Computed values

La2AgAuSi2 [C2/m]; DFT-PBEsol; ΔH_f -0.73 eV per atom
Ti3AlN2 MAX phase, neutral V_N, 48-atom cell; DFT-r2SCAN; mean outward displacement of first-shell atoms from the defect site 0.056 Å; maximum atomic displacement in the host lattice 0.065 Å
Ba3OS2 [P-3m1], neutral O vacancy, 24-atom cell, from the pure elements; MACE-MPA-0 (machine-learned potential); formation energy 5.14 eV
Fe2 Mn2 Ni1 Pd1 Pt2 [C2/m]; DFT-r2SCAN (remark: doubtful: it relaxed to a cell whose proportions differ from the given one's by over 8%); density of states within about 0.4 eV of the Fermi energy 0.561 states/eV per atom; spin polarisation in the vicinity of the Fermi level -55.26 %; maximum spin magnetic moment on a single atom 4.015 Bohr magnetons; mixing energy relative to Fe2Pt2PdNi3 and Fe2Pt2PdMn3 in the C2/m structure -62.47 meV per atom